Simulation summary

- lithium hypomanganate (Pmn2_1): r²SCAN (remark: the magnetic order is undecided) magnetization M 0.00 μB per atom
- IrRe (Pmma): r²SCAN magnetization M 0.00 μB per atom
- wurtzite CdTe (P63mc): r2SCAN+rVV10 magnetization M 0.00 μB per atom
- CNTS (Fmm2): r²SCAN magnetization M 0.00 μB per atom
- Bi2CMg5 (Cmc2_1): r2SCAN+rVV10 magnetization M 0.00 μB per atom
- LaAg3SnO5 (I4/mmm): r2SCAN+rVV10 magnetization M 0.00 μB per atom
- AgSbTe3 (C2): r2SCAN+rVV10 magnetization M 0.00 μB per atom
- P12S42Sn6 (P1): r2SCAN+rVV10 magnetization M 0.00 μB per atom
- ScGeO2(BO3) (P21/c): r2SCAN+rVV10 magnetization M 0.00 μB per atom
- C3Ca3I2 (Cmcm): r2SCAN+rVV10 magnetization M 0.00 μB per atom
- Fe4MgO5 (C222_1): r2SCAN+U magnetization M 0.00 μB per atom
- La2SnO5 (P63/mmc): r2SCAN+rVV10 magnetization M 0.00 μB per atom
- AgAs2Mn5 (Pmmn): r2SCAN+rVV10 magnetization M 0.11 μB per atom
- Rb2Sb2Te5Zn (P2_1/m): HSEsol magnetization M 0.00 μB per atom
- HfNbCu2 (C2): r²SCAN magnetization M 0.00 μB per atom
- Ga3O6Ti (P-1): r2SCAN+U magnetization M 0.00 μB per atom
- LiO15V6 (Cm): r²SCAN (remark: the magnetic order is undecided) magnetization M 0.05 μB per atom
- Cu3FeO3 (Pca2_1): r2SCAN+U magnetization M 0.00 μB per atom
- ZrFeSn2 (Cmcm): r²SCAN magnetization M 0.00 μB per atom
- CoIr2S5 (Pmn2_1): r2SCAN+rVV10 magnetization M 0.03 μB per atom
- B3Sc2 (I4/mmm): r²SCAN magnetization M 0.00 μB per atom
- Mo3NZr (P4/mmm): r²SCAN magnetization M 0.00 μB per atom
- ordered Cd0.2Zn0.8O (P2_1): r²SCAN magnetization M 0.00 μB per atom
- Ag2CuPO4 (P21): r2SCAN+rVV10 (remark: the magnetic order is undecided) magnetization M 0.11 μB per atom
- Fe2CuGe (P-3m1): r²SCAN magnetization M 1.29 μB per atom
- Cl4CrNa2 (P2_1/c): r2SCAN+U magnetization M 0.00 μB per atom
- Bi2Mn4O9 (C2/c): HSE06 magnetization M 0.00 μB per atom
- GeHf2O2 (C2/m): r²SCAN magnetization M 0.00 μB per atom
- GaMo3N5 (Cm): r²SCAN (remark: the magnetic order is undecided) magnetization M 0.02 μB per atom
- CrAgAl2 (P4/mmm): r²SCAN magnetization M 0.00 μB per atom
- Co3CuO4 (R-3m): r2SCAN+U magnetization M 0.00 μB per atom
- Br4RbTl (I4_1/a): r2SCAN+rVV10 magnetization M 0.00 μB per atom